Relaxed structures from a DFT study of an O vacancy near the interface of orthorhombic HfO2(100) on amorphous SiO2

They can include metastable forms and reference structures, such as a clean host or a free molecule. Learned potentials proposed many of the starting structures, and made any amorphous part.

A periodic cell (Hf100O347Si74, charge -1, net moment 1 μB), relaxed in HSE06:
521
Lattice="11.312 11.2991 0 -11.2096 11.2991 0 0 0 25.829" pbc="T T T"
O -1.619 7.976 0.015
O -0.09 10.212 0.042
O -1.58 19.261 0.035
O -0.041 21.514 0.038
O -4.49 12.362 0.138
O 2.854 6.011 0.187
O -6.328 7.63 0.222
O 4.923 7.643 0.223
O 6.769 12.362 0.154
O 2.921 17.303 0.162
O 0.321 6.75 0.332
O -4.028 8.836 0.265
O 7.229 8.829 0.273
O -1.937 13.204 0.298
O 9.326 13.204 0.289
O 0.389 18.068 0.326
O -8.81 10.916 0.383
O 2.446 10.922 0.393
O 4.923 15.45 0.421
O -6.36 15.434 0.477
Hf -2.203 4.122 0.944
Hf 1.066 4.923 0.927
Hf -8.798 13.148 0.934
Hf 2.44 13.135 0.956
Hf -2.15 15.414 0.983
Hf 1.134 16.265 0.976
Hf -7.719 9.298 1.105
Hf 3.545 9.305 1.11
Hf -0.002 8.562 1.197
Hf 0.031 19.87 1.201
Hf 4.602 5.883 1.302
Hf -4.452 10.678 1.256
Hf 6.817 10.671 1.27
Hf 4.664 17.17 1.301
Hf -3.065 7.381 1.411
Hf -0.79 11.9 1.437
Hf 10.481 11.91 1.436
Hf -5.327 14.069 1.369
Hf 5.926 14.092 1.355
Hf -3.035 18.657 1.433
O 8.768 10.709 1.748
O -0.422 3.712 1.837
O -2.502 10.695 1.751
O -6.978 12.857 1.756
O 4.267 12.913 1.789
O -4.711 6.194 1.884
O 1.857 8.42 1.911
O -0.351 15.001 1.86
O -4.684 17.466 1.915
O 1.899 19.711 1.891
O 2.006 3.417 2.347
O 0.957 1.098 2.447
O -5.941 10.037 2.4
O 5.306 10.073 2.4
O 0.991 12.385 2.447
O -3.535 14.603 2.426
O 7.714 14.628 2.415
O 2.056 14.685 2.442
O -2.409 5.598 2.567
O -1.365 7.898 2.558
O -2.384 16.885 2.602
O -1.337 19.2 2.566
O 3.296 5.565 2.744
O -7.112 7.865 2.651
O 4.152 7.899 2.652
O -0.266 10.184 2.675
O -4.739 12.291 2.71
O 6.515 12.32 2.723
O 3.236 16.859 2.65
O -0.208 21.492 2.674
O 0.747 6.105 2.948
O 0.754 17.417 2.949
O -3.776 8.633 2.993
O 7.469 8.676 2.972
O -8.24 10.642 3.006
O 3.02 10.688 3.019
O 5.336 15.313 3.024
O -1.492 1.62 3.103
O -1.439 12.911 3.112
O -5.899 15.179 3.099
Hf 0.281 2.848 3.586
Hf -4.224 5.1 3.643
Hf 2.432 7.274 3.622
Hf -6.614 11.792 3.585
Hf 4.648 11.822 3.6
Hf 0.303 14.131 3.617
Hf 2.46 18.595 3.612
Hf -2.02 9.65 3.716
Hf 9.245 9.666 3.709
Hf -4.25 16.366 3.711
Hf -0.977 6.261 4.01
Hf -5.625 8.551 3.969
Hf 5.632 8.588 3.969
Hf -9.985 10.847 3.985
Hf 1.264 10.826 3.979
Hf -3.293 13.097 4.016
Hf 7.982 13.113 4.014
Hf 3.466 15.357 4.013
Hf -0.964 17.562 4.022
Hf 3.471 4.026 4.109
O -7.776 13.224 4.392
O -0.995 4.214 4.495
O -5.455 6.498 4.485
O 5.842 6.573 4.499
O 1.265 8.748 4.508
O -3.189 11.052 4.535
O 8.074 11.067 4.522
O 3.54 13.269 4.464
O -0.908 15.516 4.531
O 1.302 20.053 4.501
O 0.516 1.293 5.012
O -1.714 8.064 5.046
O -6.208 10.312 5.014
O 5.048 10.336 5.022
O 0.567 12.575 5.015
O 7.324 14.86 5.048
O -1.682 19.373 5.046
O 1.584 3.572 5.13
O -3.916 14.819 5.06
O 2.79 17.102 5.109
O -2.823 5.811 5.198
O 2.804 5.783 5.162
O -7.333 8.05 5.244
O 3.931 8.059 5.247
O -0.58 10.329 5.248
O 1.721 14.832 5.216
O -2.782 17.091 5.229
O -0.531 21.641 5.242
O -5.081 12.603 5.279
O 6.213 12.603 5.306
O 0.21 6.501 5.706
O -4.331 8.796 5.68
O 6.94 8.822 5.681
O -8.793 11.049 5.708
O 2.461 11.048 5.715
O 4.705 15.551 5.716
O 0.223 17.813 5.723
O -2.071 13.308 5.751
O 9.18 13.322 5.754
Hf 4.59 6.318 6.25
Hf 0.085 8.584 6.25
Hf -8.871 13.164 6.231
Hf 0.129 19.899 6.246
Hf -2.181 4.071 6.271
Hf -4.447 10.879 6.269
Hf 6.839 10.866 6.27
Hf 2.346 13.088 6.265
Hf -2.16 15.352 6.296
Hf 4.602 17.622 6.267
Hf 1.406 5.096 6.647
Hf -3.174 7.401 6.578
Hf -7.629 9.65 6.6
Hf 3.643 9.643 6.608
Hf -0.89 11.916 6.596
Hf 10.406 11.942 6.588
Hf -5.497 14.219 6.591
Hf 5.889 14.175 6.648
Hf 1.4 16.411 6.647
Hf -3.121 18.709 6.583
O -4.862 6.207 7.105
O 1.916 8.534 7.137
O -4.8 17.55 7.129
O 1.964 19.812 7.121
O -0.359 3.964 7.156
O -2.622 10.78 7.161
O 8.653 10.804 7.162
O -7.079 12.936 7.176
O 4.165 13.045 7.181
O -0.317 15.26 7.168
O 0.852 1.155 7.579
O -1.392 7.927 7.623
O -5.859 10.186 7.638
O 5.4 10.219 7.637
O 0.875 12.433 7.578
O -1.343 19.239 7.629
O 3.173 5.656 7.705
O -3.634 14.74 7.699
O 7.662 14.731 7.701
O 3.189 16.936 7.676
O -2.511 5.667 7.813
O -6.999 7.935 7.839
O -0.263 10.169 7.8
O -2.461 16.969 7.826
O -0.2 21.483 7.788
O 1.983 3.39 7.912
O 4.26 7.979 7.865
O -4.699 12.435 7.935
O 6.553 12.464 7.946
O 2.032 14.674 7.912
O 0.779 6.242 8.328
O -3.753 8.517 8.331
O 7.508 8.55 8.33
O 0.817 17.538 8.339
O -1.515 1.742 8.412
O -8.182 10.738 8.379
O 3.071 10.794 8.363
O -1.475 13.047 8.41
O 5.292 15.245 8.414
O -6.005 15.253 8.355
Hf 9.203 9.712 8.848
Hf 0.185 2.87 8.913
Hf -4.333 5.2 8.882
Hf 2.506 7.405 8.857
Hf -2.069 9.697 8.854
Hf -6.477 11.929 8.925
Hf 4.777 11.942 8.93
Hf 0.23 14.17 8.921
Hf -4.285 16.494 8.874
Hf 2.546 18.702 8.853
Hf -10.034 10.796 9.119
Hf 1.221 10.78 9.128
Hf -1.079 6.393 9.155
Hf -1.039 17.701 9.165
Hf 3.405 4.04 9.328
Hf -5.579 8.667 9.265
Hf 5.688 8.675 9.275
Hf -3.325 13.22 9.299
Hf 7.958 13.22 9.322
Hf 3.465 15.322 9.324
O 1.259 20.035 9.638
O -5.582 6.573 9.674
O 5.678 6.577 9.678
O 1.217 8.734 9.651
O -0.981 4.332 9.809
O -0.928 15.634 9.816
O -3.01 11.218 9.945
O 8.248 11.221 9.945
O -7.69 13.253 9.958
O 3.573 13.254 9.973
O 0.632 1.225 10.089
O 0.685 12.517 10.083
O 2.72 5.825 10.25
O -1.689 8.134 10.211
O -6.112 10.422 10.232
O 5.151 10.439 10.225
O 2.775 17.112 10.233
O -1.647 19.442 10.214
O -0.591 10.34 10.331
O -0.537 21.646 10.325
O -2.876 5.953 10.369
O -3.943 15.002 10.376
O 7.329 15.004 10.384
O -2.831 17.251 10.371
O -7.39 8.165 10.509
O 3.879 8.174 10.531
O 1.604 3.537 10.596
O -5.051 12.75 10.582
O 6.217 12.755 10.592
O 1.65 14.829 10.599
O -4.279 8.92 10.942
O 0.005 6.543 10.997
O 6.973 8.924 10.958
O -6.568 15.593 11.017
O 4.685 15.59 11.033
O 0.057 17.847 10.997
O -2.149 2.206 11.128
O -9 10.821 11.094
O 2.261 10.815 11.099
O -2.107 13.504 11.126
Hf 4.453 6.386 11.418
Hf 0.125 8.637 11.412
Hf 4.499 17.68 11.41
Hf 0.178 19.941 11.407
Hf -2.247 4.263 11.463
Hf 2.216 12.849 11.482
Hf -9.037 12.855 11.475
Hf -2.202 15.556 11.462
Hf -4.547 10.926 11.629
Hf 6.713 10.931 11.639
Hf -1.274 11.712 11.639
Hf 10 11.714 11.643
Hf 1.236 5.258 11.829
Hf -3.052 7.534 11.811
Hf 1.281 16.552 11.823
Hf -3.003 18.833 11.816
O -4.894 6.335 12.133
Hf -5.315 14.34 12.066
Hf 5.945 14.343 12.072
O -4.842 17.634 12.142
O 1.813 8.216 12.286
Hf -7.916 9.473 12.264
Hf 3.339 9.47 12.281
O 1.868 19.52 12.274
O -0.442 3.982 12.489
O -0.397 15.28 12.492
O 0.287 1.48 12.586
O -2.824 11.048 12.565
O 8.44 11.058 12.563
O 0.331 12.779 12.582
O 3.013 5.791 12.808
O 3.057 17.091 12.799
O -1.391 8.16 12.86
O -0.304 10.292 12.902
O -7.739 12.308 12.923
O 3.511 12.303 12.933
O -1.338 19.459 12.857
O -0.251 21.591 12.899
O -2.496 5.786 12.955
O -6.092 10.358 13.039
O 5.165 10.359 13.045
O -2.443 17.083 12.954
O -6.651 7.714 13.133
O -5.126 12.563 13.085
O 6.129 12.564 13.092
O 1.898 3.275 13.232
O 4.612 7.712 13.15
O 1.945 14.571 13.233
O -3.754 15.087 13.189
O 7.507 15.089 13.193
Si 0.287 2.868 13.385
Si 0.333 14.165 13.385
Si -5.171 7.201 13.541
O -3.982 8.239 13.521
O 7.283 8.235 13.532
O -6.671 14.713 13.548
Si 6.093 7.199 13.553
O 4.587 14.708 13.556
Si -6.424 11.812 13.734
Si 4.83 11.813 13.742
O 0.855 17.134 13.747
O 0.808 5.832 13.754
Si -0.947 9.261 13.988
Si -0.894 20.559 13.985
Si -3.461 5.138 14.108
O -8.53 9.847 14.145
Si -3.405 16.433 14.109
O 2.728 9.843 14.161
Si 3.167 3.5 14.347
Si 2.285 6.106 14.293
Si 3.212 14.8 14.349
Si 2.332 17.409 14.285
O -4.796 5.984 14.588
O -4.738 17.278 14.595
O -0.257 2.681 14.845
O 0.321 8.713 14.809
O -0.203 13.973 14.847
O 0.376 20.013 14.803
O 2.895 4.87 15.148
O -2.074 9.595 15.103
O 9.188 9.594 15.099
O 2.941 16.174 15.143
Si 1.951 20.21 15.14
O 2.546 7.418 15.172
Si 1.895 8.905 15.153
O 2.6 18.722 15.159
O -6.445 11.975 15.363
O 4.808 11.979 15.371
O -8.36 13.636 15.434
O 2.894 13.642 15.441
O -2.519 16.271 15.448
O -2.581 4.977 15.451
O -10.833 11.596 15.957
O 0.435 11.594 15.969
Si -0.238 1.765 16.171
Si -0.182 13.061 16.175
Si -7.117 13.12 16.322
Si 4.136 13.126 16.329
O -1.776 7.346 16.42
O -1.722 18.643 16.416
O -6.185 14.455 16.493
O 5.071 14.459 16.499
Si -2.067 8.935 16.595
O -1.735 12.861 16.573
O 9.521 12.867 16.569
Si -2.014 20.232 16.591
Si -1.882 5.763 16.692
O -9.438 9.517 16.663
O 1.817 9.508 16.677
Si -1.826 17.06 16.69
O -0.489 5.01 17.032
O -0.433 16.31 17.039
Si 0.585 10.449 17.128
Si 0.637 21.75 17.116
O 0.541 2.627 17.294
O 0.594 13.925 17.298
O -3.748 14.381 17.256
O 7.506 14.381 17.265
O -3.49 9.144 17.399
O 7.774 9.141 17.398
O -0.826 9.654 17.371
O -0.771 20.951 17.363
Si -5.204 14.888 17.698
Si 6.052 14.893 17.705
O -7.534 12.68 17.831
O 3.716 12.693 17.84
Si -2.562 13.469 17.813
Si 8.697 13.469 17.814
Si -0.229 3.804 18.094
O -2.666 5.565 18.075
Si -0.175 15.102 18.099
O -5.147 16.459 18.111
O 6.112 16.465 18.112
O -2.615 16.865 18.071
O -10.346 11.273 18.475
O 0.919 11.266 18.489
O -1.583 3.092 18.664
O -3.208 12.26 18.651
O 8.057 12.258 18.652
O -1.533 14.392 18.665
Si -4.207 8.905 18.861
Si 7.054 8.904 18.86
Si -3.957 5.806 18.973
O -5.67 14.056 18.998
O 5.581 14.066 19.007
Si -3.905 17.103 18.97
O -5.822 9.039 19.15
O 5.44 9.043 19.152
O 0.64 4.31 19.328
O -3.97 7.375 19.267
O 7.285 7.373 19.265
Si -6.968 13.149 19.294
Si 4.285 13.157 19.304
O 0.694 15.6 19.337
O 1.238 6.883 19.666
O 1.301 18.167 19.671
O -3.499 9.94 19.88
O 7.764 9.937 19.88
Si 0.321 10.921 19.949
Si -2.803 11.39 19.943
Si 8.462 11.385 19.942
Si 0.376 22.208 19.932
O 10.038 11.243 20.003
O -1.226 11.254 20.004
O 0.576 20.629 20.045
O 0.515 9.343 20.083
O -6.499 11.851 20.106
O 4.755 11.853 20.105
O -7.934 13.963 20.326
O -3.827 5.059 20.391
Si 1.141 5.42 20.352
O -8.201 8.692 20.382
O 3.057 8.703 20.364
O 3.326 13.963 20.351
O -3.769 16.363 20.392
Si 1.191 16.709 20.365
Si 1.575 19.5 20.549
Si 1.526 8.209 20.551
Si -6.595 8.768 20.573
Si 4.661 8.774 20.572
O 2.62 5.095 20.873
O 2.664 16.384 20.903
O -10.232 11.721 21.116
O 1.017 11.748 21.129
O -3.231 12.2 21.245
O 8.033 12.193 21.246
O 5.111 15.644 21.197
O -6.148 15.653 21.168
O -6.084 7.428 21.325
O 5.158 7.433 21.332
Si 3.55 3.898 21.375
Si 3.599 15.192 21.408
O 0.184 5.499 21.659
O -6.221 9.909 21.663
O 5.028 9.914 21.665
Si -6.531 11.479 21.684
Si 4.722 11.485 21.684
Si -4.653 15.92 21.665
Si 6.613 15.915 21.673
O 0.22 16.799 21.661
O 1.076 7.911 22.08
O 1.094 19.219 22.072
O -4.011 14.565 22.236
O 7.264 14.561 22.238
O -7.957 11.744 22.328
O 3.299 11.76 22.332
Si -3.981 12.973 22.409
Si 7.282 12.967 22.408
Si -9.529 11.949 22.534
Si 1.728 11.966 22.546
O -5.466 12.355 22.522
O 5.792 12.36 22.517
O -4.778 5.769 22.808
Si 0.45 6.603 22.822
O -4.743 17.068 22.806
Si 0.488 17.905 22.823
Si -5.813 7.018 22.872
Si 5.435 7.02 22.877
O 3.346 3.656 22.966
O 3.396 14.956 23.001
O 1.37 2.126 23.113
O 1.419 13.436 23.146
O 4.065 6.686 23.648
O 4.124 17.982 23.63
O -0.913 6.763 23.664
O -5.107 8.216 23.726
O 6.148 8.217 23.728
O -10.019 10.875 23.652
O 1.245 10.879 23.655
O -0.868 18.048 23.68
O -3.124 12.724 23.761
O 8.127 12.702 23.764
O 1.659 17.514 23.843
O 1.604 6.206 23.86
Si 2.493 2.84 24.082
Si 2.542 14.145 24.122
Si 2.807 6.952 24.669
Si 2.868 18.25 24.653
O -7.906 13.043 24.919
O 3.347 13.035 24.947
O 2.633 8.476 25.165
Si -5.404 8.667 25.233
Si 5.857 8.673 25.234
Si -10.11 11.059 25.238
Si 1.147 11.06 25.241
O 2.705 19.774 25.151
Si -1.128 6.431 25.253
Si -3.303 13.222 25.261
Si 7.955 13.21 25.261
Si -1.075 17.723 25.272
O 1.853 3.579 25.424
O -0.651 4.777 25.484
O 1.912 14.87 25.487
O -0.584 16.085 25.531
O -6.069 10.09 25.623
O 5.195 10.097 25.625
O -3.804 14.712 25.629
O 7.456 14.706 25.611
O 0.591 1.226 25.755
O -2.675 5.893 25.799
O 0.631 12.523 25.756
O -2.624 17.177 25.823
